First-principles data

Task: estimate the r2SCAN result for BaPt$_2$Sn$_2$ (P2$_1$/m).
Answer: ρ$_{calc}$ 10.47 g/cm^3, formation energy with respect to competing phases -49 meV/atom, cohesive energy per atom 4.85 eV/atom and electronic density of states at the Fermi level N(E$_F$) 0.43 per eV per atom

Task: estimate the rev-vdW-DF2 result for PtTeIBr (P2$_1$/m).
Answer: ρ$_{calc}$ 7.94 g/cm^3 and formation energy with respect to competing phases -22 meV/atom

Task: estimate the r2SCAN+U result for SrZnMn(PO$_4$)$_2$ (P$\bar{1}$).
Answer: ρ$_{calc}$ 4.16 g/cm^3 and formation energy with respect to competing phases 14 meV/atom

Task: estimate the r2SCAN result for Ba2Te (R-3m).
Answer: ρ$_{calc}$ 4.02 g/cm^3, cohesive energy per atom 3.42 eV/atom and electronic density of states at the Fermi level N(E$_F$) 0.92 per eV per atom

Q: What does r2SCAN give for ordered Mg$_{0.5}$Hg$_{0.5}$Te (R3m)?
A: The ρ$_{calc}$ is 5.77 g/cm^3, the formation energy with respect to competing phases is 11 meV/atom and the cohesive energy per atom is 2.30 eV/atom.

Task: estimate the r2SCAN result for Mg$_8$Au$_6$Al (R$\bar{3}$).
Answer: ρ$_{calc}$ 7.94 g/cm^3, formation energy with respect to competing phases 13 meV/atom, cohesive energy per atom 3.06 eV/atom and electronic density of states at the Fermi level N(E$_F$) 0.35 per eV per atom

Q: What does r2SCAN+rVV10 give for Sr2YNbO6 (P21/c)?
A: The ρ$_{calc}$ is 5.39 g/cm^3, the formation energy with respect to competing phases is -38 meV/atom and the cohesive energy per atom is 6.66 eV/atom.

Q: What does r2SCAN give for Ag$_2$HgGeTe$_2$S$_2$ (C2)?
A: The ρ$_{calc}$ is 6.10 g/cm^3, the formation energy with respect to competing phases is 54 meV/atom and the cohesive energy per atom is 2.75 eV/atom.

Q: What does r2SCAN give for BaSn$_2$P$_2$ (R$\bar{3}$m)?
A: The ρ$_{calc}$ is 5.20 g/cm^3, the formation energy with respect to competing phases is 25 meV/atom and the cohesive energy per atom is 3.65 eV/atom.

Q: What does r2SCAN give for AlSiCN (Pmc2$_1$)?
A: The ρ$_{calc}$ is 3.24 g/cm^3 and the formation energy with respect to competing phases is 193 meV/atom.

Q: What does r2SCAN+rVV10 give for MgV$_2$O$_5$ (Cmcm)?
A: The ρ$_{calc}$ is 3.43 g/cm^3, the formation energy with respect to competing phases is 54 meV/atom and the cohesive energy per atom is 6.00 eV/atom.

Q: What does r2SCAN give for Nb$_3$VS$_6$ (P6$_3$22)?
A: The ρ$_{calc}$ is 4.87 g/cm^3, the formation energy with respect to competing phases is -49 meV/atom, the cohesive energy per atom is 5.58 eV/atom and the electronic density of states at the Fermi level N(E$_F$) is 0.04 per eV per atom.

Task: estimate the r2SCAN+rVV10 result for Ag$_2$HgSiTe$_3$Se (P1).
Answer: ρ$_{calc}$ 6.50 g/cm^3, formation energy with respect to competing phases 42 meV/atom and cohesive energy per atom 2.91 eV/atom

Q: What does r2SCAN give for Mn$_2$CoAl (F$\bar{4}$3m)?
A: The ρ$_{calc}$ is 6.54 g/cm^3, the formation energy with respect to competing phases is 29 meV/atom, the cohesive energy per atom is 3.98 eV/atom and the electronic density of states at the Fermi level N(E$_F$) is 0.23 per eV per atom.

Q: What does r2SCAN give for V$_7$W (R$\bar{3}$m)?
A: The ρ$_{calc}$ is 8.19 g/cm^3, the formation energy with respect to competing phases is 9 meV/atom, the cohesive energy per atom is 5.11 eV/atom and the electronic density of states at the Fermi level N(E$_F$) is 1.18 per eV per atom.

Task: estimate the r2SCAN+rVV10 result for InTe$_2$ (Cmcm).
Answer: ρ$_{calc}$ 6.65 g/cm^3, formation energy with respect to competing phases 67 meV/atom, cohesive energy per atom 2.84 eV/atom and electronic density of states at the Fermi level N(E$_F$) 0.25 per eV per atom